First-principles data

crystal  symmetry  case  functional  remark  mean electron effective mass [m_e]
α-cadmium(II) sulfate  -  -  AM05  -  0.43
ordered Ga0.8Al0.2P  I-4m2  -  DFT (PBE)  -  0.36
AgScSe2  I41/amd  -  DFT (PBE)  doubtful: the gap is so narrow that the bands may be inverted  0.75
rock-salt NaBr  Fm-3m  -  WC  -  0.31
BVO4  I-4  -  DFT (PBE)  doubtful  2.67
ordered GeZr0.5Ti0.5O3  Fm-3m  -  BLYP  -  0.30
ordered SrZr0.5Ti0.5O3  Pmm2  at 8 GPa  WC  -  1.05
ordered Sc0.75In0.25N  C2/m  -1.5% equibiaxial strain in (001)  revTPSS  -  0.33